Calculations on monolayer arsenene on VSe2 with r2SCAN+rVV10 yield an unrelaxed W_sep of 0.266 J/m^2, a monolayer–substrate separation of 3.42 Å, a contact work function of 5.19 eV and a vacuum level shift on adding the 2D layer of -0.261 eV.